Formula  System  Theory  Remark  Result
a-SiO2 with OH coverage of 4.1 nm⁻²  O atom (in C2H6HfO2; bonded to C and Hf; accepting an H bond from O; one of 2 alike) of the adsorbed product of the step O-H* + O-Hf(OMe)3* → (O)2Hf(OMe)2* + MeOH (earlier: Hf(OMe)4 monomer binds at O-H and loses OMe as MeOH), coverage 0.69 per nm²  PBEsol ΔSCF on r2SCAN+rVV10 geometries  its lab check passed, but had no case like this; one small patch, and a learned potential made the glass; the surface is metastable, as it has a lower form; the product may have lower forms  O 1s core ionization energy (relative to the vacuum level of the surface with no adsorbate, calibrated using one experimental peak) 537.58 eV; O 1s core-level shift with respect to the substrate line -0.58 eV
hydroxylated m-HfO2(-111) with terminal and bridging OH coverages of 2.3 and 2.3 nm⁻²  surface O atom (bonded to 3 Hf, and to Hf of the adsorbate; 1.3 Å below the adsorbate-free surface's top heavy atom) beside reacted HfCl4 (split into Cl3Hf (on Hf and O) and Cl (on Hf)), coverage 0.76 per nm²  PBEsol ΔSCF on r2SCAN+rVV10 geometries  its lab check passed, but had no case like this; other products may be lower  O 1s core ionization energy (relative to the vacuum level of the surface with no adsorbate, calibrated using one experimental peak) 535.80 eV; O 1s core-level shift with respect to the substrate line 0.45 eV
pristine Ru(0001)  O atom (bonded to H and C, and to Ru of the surface; donating an H bond to O) of intact adsorbed hexafluoroacetylacetone (enol), coverage 0.99 per nm²  PBEsol ΔSCF on r2SCAN+rVV10 geometries  its lab check passed, but had no case like this  O 1s XPS peak position on a Fermi-referenced binding-energy scale calibrated with one measured line 532.40 eV
pristine (0001) facet of α-phase Al2O3  surface O atom (bonded to 3 Al, and to Hf of the adsorbate; 0.2 Å below the adsorbate-free surface's top heavy atom; one of 2 alike) beside the adsorbed product of the step HfCl4 → HfCl3* + Cl*, coverage 0.73 per nm²  HSE06 ΔSCF on r2SCAN+rVV10 geometries  its lab check passed, but had no case like this; the product may have lower forms  O 1s core ionization energy (relative to the vacuum level of the surface with no adsorbate, calibrated using one experimental peak) 536.08 eV; O 1s core-level shift with respect to the substrate line 0.85 eV
pristine Mo(110)  O atom (bonded to 3 Mo of the surface) of the adsorbed product of the step OH* → O* + H* (earlier: OH is adsorbed alone), coverage 0.89 per nm²  r2SCAN ΔSCF on r2SCAN+rVV10 geometries  the product may have lower forms  O 1s XPS peak position on a Fermi-referenced binding-energy scale calibrated with one measured line 530.27 eV
p(2×2) asymmetric-dimer reconstruction of clean Si(100)  O atom (bonded to H and C) of intact adsorbed acetic acid, coverage 0.85 per nm²  HSE06 ΔSCF on r2SCAN+rVV10 geometries  -  O 1s core ionization energy (relative to the vacuum level of the surface with no adsorbate, calibrated using one experimental peak) 537.12 eV
(111) surface of TiN with a full oxygen overlayer where the next nitrogen layer would lie and hydrogen on every third oxygen atom  O atom (bonded to H, and to Ti of the surface) of intact adsorbed OH, coverage 1.08 per nm²  PBEsol ΔSCF on r2SCAN+rVV10 geometries  its lab check passed, but had no case like this; an idealized termination; at best metastable, as a reacted form is lower; a bond of the surface opens  O 1s XPS peak position on a Fermi-referenced binding-energy scale calibrated with one measured line 532.33 eV
bare C54-TiSi2(001)  O atom (bonded to C, and to Si and Ti of the surface) of intact adsorbed EtCOOH, coverage 0.64 per nm²  r2SCAN ΔSCF on r2SCAN+rVV10 geometries  its lab check passed, but had no case like this; the thin slab distorts; the surface is metastable, as it has a lower form; a bond of the surface opens  O 1s XPS peak position on a Fermi-referenced binding-energy scale calibrated with one measured line 532.09 eV
Ir(111)-(2×2)-O (θ = 1/4, fcc sites)  O atom (bonded to H and C, and to Ir of the surface; donating an H bond to O) of intact adsorbed MeOH, coverage 0.98 per nm²  r2SCAN ΔSCF on r2SCAN+rVV10 geometries  -  O 1s XPS peak position on a Fermi-referenced binding-energy scale calibrated with one measured line 533.01 eV
amorphous Ta2O5 with 4.7 OH per nm²  surface O atom (bonded to H and Ta, and to Hf of the adsorbate; 0.9 Å below the adsorbate-free surface's top heavy atom; one of 2 alike) beside the adsorbed product of the step O-HfCl3* + H2O → O-HfCl2(OH)* + HCl (earlier: HfCl4 binds at O-H and loses Cl as HCl), coverage 0.79 per nm²  HSE06 ΔSCF on r2SCAN+rVV10 geometries  its lab check passed, but had no case like this; one small patch, and a learned potential made the glass; the surface is metastable, as it has a lower form; the product may have lower forms  O 1s core ionization energy (relative to the vacuum level of the surface with no adsorbate, calibrated using one experimental peak) 536.74 eV; O 1s core-level shift with respect to the substrate line 1.43 eV